Calculated properties

B in place of Si at the interface of SiO2 on Si(111), graded model, 1.95×10¹⁴ per cm² by r2SCAN (remark: a nearly equal site gives another shift; an idealized interface; this method failed its lab check) -> energy change on moving the impurity from bulk silicon to the interface -0.12 eV
Te replacing Si at the interface between C49-TiSi₂(021) and Si(110), areal density 1.19 × 10¹⁴ cm⁻² by HSE06 (remark: the contact is strongly strained; the reference site may not be converged; an idealized interface; the same calculation in r2SCAN failed its lab check) -> energy change on moving the impurity from bulk silicon to the interface -2.67 eV, dopant segregation energy, C49-TiSi₂ bulk to interface -2.02 eV, redistribution energy of the dopant from bulk Si into bulk C49-TiSi₂ -0.66 eV